Computed values

Q: What does r2SCAN+D3(BJ) give for rock-salt HgS (space group Fm-3m)?
A: The N(E) within ~0.2 eV of EF is 0.430 states/eV per atom and the average electron speed at the Fermi level is 5.320 10⁵ m/s.

Q: What does vdW-DF-C09 give for BiTiO3 (space group R-3c)?
A: The N(E) within ~0.2 eV of EF is 0.436 states/eV per atom.